Simulation summary

| formula | symmetry | functional | elastic shear modulus [GPa] | Young's modulus (Y) [GPa] | Poisson's coefficient ν | volumetric mass density [g/cm^3] | bulk modulus [GPa] | universal anisotropy index (5G_V/G_R + K_V/K_R − 6) | measured |
|---|---|---|---|---|---|---|---|---|---|
| Mg3Pd4Si (magnesium palladium silicide) | No. 139 | r2SCAN | 33.2 | 91.1 | 0.37 | 7.26 | 118 | 4.2 | - |
| Pd6AlBi | P4/mmm | r2SCAN | 53.7 | 145 | 0.35 | 11.5 | 160 | 0.33 | - |
| LaHf2Ir2 intermetallic | No. 139 | r2SCAN | 32.0 | 89.2 | 0.39 | 13 | 138 | 0.49 | - |
| NbFeGa intermetallic | No. 74 | r2SCAN | 105 | 260 | 0.23 | 8.39 | 162 | 0.07 | - |
| Ba(N3)2 | P21/m | r2SCAN | 12.4 | 33.7 | 0.36 | 3.23 | 38.6 | 1.5 | density 3.22 g/cm³, bulk modulus 42 GPa |
| Mg6Sn5Bi intermetallic | No. 71 | r2SCAN | 8.2 | 23.4 | 0.42 | 5.46 | 49.4 | 5.1 | - |
| Sr4PtZr3O12 (strontium platinum zirconium oxide) | No. 2 | r2SCAN | 85.2 | 218 | 0.28 | 6.23 | 166 | 0.17 | - |
| Y2CuSi3 (yttrium copper silicide) | No. 44 | r2SCAN | 70.5 | 173 | 0.23 | 4.83 | 105 | 0.33 | - |
| Ti5C4N | No. 71 | r2SCAN | 210 | 500 | 0.19 | 5.01 | 271 | 0.00 | - |
| Ba5V5O14 (barium vanadium oxide) | No. 5 | r2SCAN+U | 50.0 | 129 | 0.29 | 5.57 | 104 | 0.33 | - |
| Pd2Au3In2 | C2/m | r2SCAN | 28.2 | 78.9 | 0.40 | 13.9 | 129 | 1.3 | - |
| C7H16ClNO4 | P21 | r2SCAN+rVV10 | 8.3 | 21.9 | 0.32 | 1.52 | 17.9 | 1.1 | - |
| MgGaAs (magnesium gallium arsenide) | No. 63 | r2SCAN | 31.3 | 80.6 | 0.29 | 4.57 | 63.4 | 1.6 | - |
| Y2CuAu3Ga4 | P-4m2 | r2SCAN | 30.7 | 84.4 | 0.37 | 9.74 | 109 | 0.27 | - |
| VPO4·2H2O | No. 14 | r2SCAN+U | 36.6 | 93.6 | 0.28 | 2.67 | 69.2 | 0.55 | - |
| Mn3Cr(PO4)6 | No. 146 | r2SCAN+U | 54.5 | 132 | 0.21 | 3.24 | 74.8 | 0.36 | - |